Crystal	Space group	Case	Method	Remark	Total magnetic moment difference (cell with one vacancy minus perfect cell) [Bohr magnetons]
CdIn2Ga2P4Se	R3m	neutral Se vacancy	r²SCAN+rVV10	-	0.00
LaYO2	R-3m	neutral O vacancy	r²SCAN	-	0.00
NiPt3O6	Cmmm	neutral O vacancy	r²SCAN+U	-	0.00
orthorhombic GdScO3	-	neutral O vacancy	r²SCAN	-	0.00
Ag3TaSe4	P-43m	neutral Ag vacancy	r²SCAN	-	0.00
La(HCO2)3	R3m	neutral O vacancy	r²SCAN	-	0.00
Ho3ZnN	Pnma	neutral N vacancy	r²SCAN	4f moments left out	0.00
KTlO	C2/m	neutral O vacancy	r²SCAN+rVV10	-	0.00
Sn3Bi2Sb6	R-3m	neutral Bi vacancy	r²SCAN+rVV10	-	0.00
Pb4SnTe5	R-3m	neutral Pb vacancy	r²SCAN+rVV10	-	0.00
MgHg4Te5	I-4m2	neutral Hg vacancy	r²SCAN+rVV10	-	0.00
InNbO4	P2/c	neutral O vacancy	r²SCAN	-	0.00